First-principles data

[PBEsol ΔSCF on r2SCAN+rVV10 geometries] bare m-HfO2(001) surface, surface Hf atom (bonded to 5 O, and to Cl of the adsorbate; 0.9 Å below the adsorbate-free surface's top heavy atom; one of 2 alike) beside reacted TiCl4 (split into Cl3Ti (on Hf and O) and Cl (on Hf)), surface concentration Γ = 0.95 nm⁻² (remark: its lab check passed, but had no case like this; the surface is metastable, as it has a lower form; its calibration, in a metal, may not carry over; other products may be lower; less sure for a transition metal in a compound): E_B(Hf 4f7/2) (adsorbate-free surface E_vac = 0, calibrated to one experimental line) = 21.61 eV